First-principles data

| Crystal | Space group | System | Method | Remark | Result |
|---|---|---|---|---|---|
| Ca2MgRh4As3 | P-4m2 | - | rev-vdW-DF2 | - | average DOS within approximately ±0.4 eV of the Fermi level 0.523 states/eV per atom |
| Y4CN | Imma | - | LDA | - | average DOS within approximately ±0.4 eV of the Fermi level 0.903 states/eV per atom |
| 6R-TaSe2 | - | - | vdW-DF3-opt2 | - | average DOS within approximately ±0.4 eV of the Fermi level 0.562 states/eV per atom |
| silver copper oxide (AgCuO2) | P6_3/mmc, #194 | Cd at the Cu position, 1 in 8 | PBEsol | - | average DOS within approximately ±0.4 eV of the Fermi level 0.670 states/eV per atom; spin polarization near EF 7.63 %; total spin magnetic moment of the cell 6.579 Bohr magnetons; largest local magnetic moment (spin contribution) 0.666 Bohr magnetons |
| Y-Rh-Sn compound YRh2Sn | I4/mmm, #139 | Al at the Sn position, 1 in 8 | AM05 | - | average DOS within approximately ±0.4 eV of the Fermi level 0.460 states/eV per atom |
| Ti-Mo-Bi compound Ti2MoBi | P4/mmm, #123 | neutral Mo antisite on the Ti site, 32-atom cell | HSE06 | - | average DOS within approximately ±0.4 eV of the Fermi level 0.500 states/eV per atom |
| Hf3C2Sb | P63/mmc | - | HSE06 | - | average DOS within approximately ±0.4 eV of the Fermi level 0.290 states/eV per atom |
| Hf7ZrN8 | P-1 | neutral Hf vacancy (site 4 of 4), 32-atom cell | LDA | - | average DOS within approximately ±0.4 eV of the Fermi level 0.247 states/eV per atom |
| RuCu2Al3 | P4/mmm | neutral Ru vacancy, 24-atom cell | vdW-DF3-opt2 | doubtful | average DOS within approximately ±0.4 eV of the Fermi level 0.289 states/eV per atom |
| hafnium palladium antimonide (HfPdSb) | Pnma, #62 | - | HSE06 | - | average DOS within approximately ±0.4 eV of the Fermi level 0.314 states/eV per atom |
| Ti-Rh compound Ti4Rh3 | R-3, #148 | neutral Ti antisite on the Rh site, 28-atom cell | HISS | - | average DOS within approximately ±0.4 eV of the Fermi level 0.626 states/eV per atom |
| ordered Hf2.5Zr0.5C2N | P3m1, #156 | - | SCAN+rVV10 | - | average DOS within approximately ±0.4 eV of the Fermi level 0.162 states/eV per atom |
| Rh-Pd-In compound RhPdIn2 | P4/mmm, #123 | neutral Pd antisite on the Rh site, 32-atom cell | r2SCAN | - | average DOS within approximately ±0.4 eV of the Fermi level 0.425 states/eV per atom |
| Ca-La-Pd compound CaLa2Pd3 | P4/mmm, #123 | Sr at the La position, 1 in 8 | r2SCAN | - | average DOS within approximately ±0.4 eV of the Fermi level 0.532 states/eV per atom |
| ordered InSbSe0.5Te2.5 | Cm, #8 | neutral In interstitial, 30-atom cell | rVV10 | - | average DOS within approximately ±0.4 eV of the Fermi level 0.362 states/eV per atom |
| iron niobium fluoride (FeNbF6) | Fm-3m, #225 | neutral vacant Nb site, 32-atom cell | r²SCAN+rVV10 | - | average DOS within approximately ±0.4 eV of the Fermi level 0.238 states/eV per atom; spin polarization near EF -98.26 %; total spin magnetic moment of the cell 17 Bohr magnetons |